Simulation summary

## C13H15Cl2NO2 (P-1)
r²SCAN + SOC results
hole-band spin splitting: 0.00 meV
VB spin-splitting coefficient α: 0.00 eV Å
spin splitting Δ_CB: 0.00 meV
spin-splitting parameter α of the conduction band: 0.00 eV Å

## Rb2LiRh3F12 (R-3m)
r²SCAN + SOC results
hole-band spin splitting: 0.00 meV
VB spin-splitting coefficient α: 0.00 eV Å
spin splitting Δ_CB: 0.00 meV
spin-splitting parameter α of the conduction band: 0.00 eV Å

## La3AsS5Br2 (Cc)
r²SCAN + SOC results
hole-band spin splitting: 7 meV
VB spin-splitting coefficient α: 0.10 eV Å
spin splitting Δ_CB: 0.00 meV
spin-splitting parameter α of the conduction band: 0.08 eV Å

## stannite-type Cu2MgSnS4
r²SCAN + SOC results
hole-band spin splitting: 1 meV
VB spin-splitting coefficient α: 0.10 eV Å
spin splitting Δ_CB: 0.00 meV
spin-splitting parameter α of the conduction band: 0.11 eV Å

## RbIn2Sn2Br7 (Imm2)
r²SCAN + SOC results
hole-band spin splitting: 46 meV
spin splitting Δ_CB: 120 meV

## LiTlCl4 (C2/m)
r²SCAN + SOC results
hole-band spin splitting: 0.00 meV
VB spin-splitting coefficient α: 0.00 eV Å
spin splitting Δ_CB: 0.00 meV
spin-splitting parameter α of the conduction band: 0.00 eV Å

## Cs4Zn2PbSn (Amm2)
r²SCAN + SOC results
hole-band spin splitting: 12 meV
VB spin-splitting coefficient α: 0.27 eV Å
spin splitting Δ_CB: 13 meV
spin-splitting parameter α of the conduction band: 0.14 eV Å

## BaCaGeS4 (P21/m)
r²SCAN + SOC results
hole-band spin splitting: 0.00 meV
VB spin-splitting coefficient α: 0.00 eV Å
spin splitting Δ_CB: 0.00 meV
spin-splitting parameter α of the conduction band: 0.00 eV Å

## Cu2HfSe3 (C2/m)
r²SCAN + SOC results
hole-band spin splitting: 0.00 meV
VB spin-splitting coefficient α: 0.00 eV Å
spin splitting Δ_CB: 0.00 meV
spin-splitting parameter α of the conduction band: 0.00 eV Å

## Li6NI2F (Pmmn)
r²SCAN + SOC results
hole-band spin splitting: 0.00 meV
VB spin-splitting coefficient α: 0.00 eV Å
spin splitting Δ_CB: 0.00 meV
spin-splitting parameter α of the conduction band: 0.00 eV Å

## MgTiSiO5 (Cc)
r²SCAN + SOC results
hole-band spin splitting: 1 meV
spin splitting Δ_CB: 0.00 meV

## Ba3P2S8 (P-3m1)
r²SCAN + SOC results
hole-band spin splitting: 0.00 meV
VB spin-splitting coefficient α: 0.00 eV Å
spin splitting Δ_CB: 0.00 meV
spin-splitting parameter α of the conduction band: 0.00 eV Å